DFT results

RPBE//r²SCAN+rVV10 run on β phase of the clean GaAs(001)-c(4×4) surface, reaction Si2H6(g) → SiH3* + SiH3* (dissociative adsorption) at the two atoms of one dimer (bare As and bare As), mid-block dimer, 1.28 nm² periodic cell (remark: r2SCAN+rVV10 missed its lab check on barriers; other bonds change too) finished: reverse barrier = 0.76 eV
HSE06-D3(BJ)//r²SCAN+rVV10 run on GaN(000-1) surface with hydrogen adatoms, reaction H* + H* → H2(g) (recombinative desorption) at two neighbouring top atoms (N-H and N-H), H coverage of 3/4 monolayer, surface supercell of 1.05 nm² (remark: r2SCAN+rVV10 missed its lab check on barriers; a lower path may exist; a spin crossing wasn't calculated; an unconfirmed saddle; its electronic state is in doubt) finished: reverse barrier (from the adsorbed products) = 0.72 eV
rev-vdW-DF2//r²SCAN+rVV10 run on bare WZ ZnO (10-10) surface, etch step PF3(g) → F (on 2 Zn) + PF2 (on 1 O and 1 Zn) (PF3 breaking its P-F bond), cell area 1.34 nm² (remark: not checked against measurements; the path starts from an adduct; the saddle covers only a later part of the step; the saddle covers only part of the step) finished: reverse barrier = 0.02 eV
RPBE//r²SCAN+rVV10 run on pristine Cu2O(111) surface, ligand transfer O* + SOCl2 → O-SOCl* + Cl*, which hands Cl to a top Cu atom (originally bonded to 1 O), 1.24 nm² supercell (remark: not checked against measurements; a higher saddle may lie on the way; a lower path may exist; the path was followed in a higher electronic state; the saddle covers only a later part of the step; the saddle covers only part of the step; the saddle may be that of another motion) finished: reverse barrier = 0.95 eV
HSE06-D3(BJ)//r²SCAN+rVV10 run on otherwise clean Si(001)-2×1, reaction H* + H* → H2(g) (recombinative desorption) at facing atoms of two dimer rows (Si-H and Ge-H), 2.36 nm² cell (remark: r2SCAN+rVV10 missed its lab check on barriers; a bare dimer is flat rather than buckled in some state; a spin crossing wasn't calculated; a state with two lone dangling bonds may have a lower, spin-polarized form; its electronic state is in doubt) finished: reverse barrier (from the adsorbed products) = 0.46 eV
HSE06-D3(BJ)//r²SCAN+rVV10 run on hydroxylated α-Al2O3(0001), with 15.3 bridging OH per nm², reaction O-H* + O-MoCl4* → (O)2MoCl3* + HCl (later ligand exchange; following O-H* + MoCl5 → O-MoCl4* + HCl; the grafted Mo is bonded to one O of the surface), 1.37 nm² cell (remark: r2SCAN+rVV10 missed its lab check on barriers; other bonds change too) finished: reverse barrier (from the adsorbed products) = 1.18 eV
DFT-HSE06 run on a regular O atom near the interface of amorphous SiO2 on amorphous InGaZnO4, 4.2 Å into the amorphous InGaZnO4 from interface 1, total charge +1, reaction: O-H → H on another O, sought towards the channel's middle (remark: one path at one site in one model; not checked against measurements) finished: reverse barrier = 0.35 eV
HISS run on near-interface Si dangling bond backed by three O, SiO2 on Si(110), 4.3 Å into the amorphous SiO2 from interface 2, total charge 0, reaction: Si• + H2 → Si-H + H (remark: one path at one site in one model; the products have a lower arrangement; the same calculation in HSE06 missed its lab check) finished: reverse barrier = 0.15 eV
rev-vdW-DF2//r²SCAN+rVV10 run on Si(100)-(2×1), with one H on each dimer atom, reaction Si-H* + SiH2(NEt2)2 → Si-SiH2(NEt2)* + HNEt2 (ligand exchange on a hydrogen-ended surface), 1.18 nm² cell (remark: not checked against measurements; a higher saddle may lie on the way; a lower path may exist; crowded by its periodic images; the by-product is still bonded; the saddle covers only part of the step; the saddle may be that of another motion) finished: reverse barrier (from the adsorbed products) = 0.22 eV
HISS run on intact Ge–Ge bond close to the GeO2/Ge(001) interface, 1.1 Å into the Ge from interface 1, total charge +1, reaction: Ge-H-Ge → Ge-Ge + H on a nearby anion (remark: one path at one site in one model; more than one step, with one saddle converged; the products have a lower arrangement; not checked against measurements) finished: reverse barrier = 1.62 eV
r²SCAN+rVV10 run on SiO2(101) surface in the α-cristobalite phase with a silanol number of 4.9 OH/nm² (single silanols), etch step (*O)3Sn(OH) + HCl(g) → (*O)3SnCl + H2O(g) (HCl replacing OH; Sn in place of the reacting Si atom), cell area 1.63 nm² (remark: this method missed its lab check on barriers; a higher saddle may lie on the way; the saddle covers only a later part of the step; the saddle covers only part of the step) finished: reverse barrier (from the adsorbed products) = 0.21 eV
DFT-r2SCAN run on a regular O atom near the interface of amorphous HfO2 on amorphous InGa3Zn2O8, 1.4 Å into the amorphous InGa3Zn2O8 from interface 1, total charge +1, reaction: O-H → H on another O, sought towards the channel's middle (remark: one path at one site in one model; an end point may not be fully relaxed; the products have a lower arrangement; not checked against measurements) finished: reverse barrier = 0.19 eV, reaction energy (final less initial state) = -0.15 eV
r²SCAN+rVV10 run on Mo(110) with its terrace covered by 3.6 F per nm², etch step *MoF2 + *F → MoF3(g) (the Mo is an adatom, and takes F from the terrace), 1.12 nm² supercell (remark: not checked against measurements; a structure isn't fully relaxed) finished: reverse barrier (from the adsorbed products) = 0.09 eV
ωB97M-V//r²SCAN+rVV10 run on pristine rutile TiO2(110), etch step *TiBr + HBr(g) → *TiBr-Br + H (on 1 O) (HBr splitting its H-Br bond; once the site has reacted with 1 HBr), 1.15 nm² supercell (remark: not checked against measurements; a barrierless path may exist; a higher saddle may lie on the way; a lower path may exist; other bonds change too; sensitive to the slab's thickness; the product isn't quite the equation's; the saddle covers only a later part of the step; the saddle covers only part of the step) finished: reverse barrier = 0.45 eV
RPBE run on a Si dangling bond (backed by two Si and one O) near the interface of HfO2/SiO2 on Si(001), 0.5 Å into the Si from interface 4, the lower (001) face of Si against SiO2, total charge 0, reaction: among the atoms of Si-H + HF, a step that breaks Si-H, O-H and Hf-F and forms Si-F, Hf-H and H-H (remark: one path at one site in one model; a more direct path may be much lower; not checked against measurements) finished: reverse barrier = 2.41 eV
LC-ωPBE run on a Si dangling bond (backed by two C and one N) near the interface of nitrided SiO2 on 4H-SiC(11-20), 0.6 Å into the 4H-SiC from interface 2, total charge 0, reaction: Si• + H2O → Si-OH + H (remark: one path at one site in one model; the bonds that change differ from those named; an end point may not be fully relaxed; not checked against measurements) finished: reverse barrier = 1.01 eV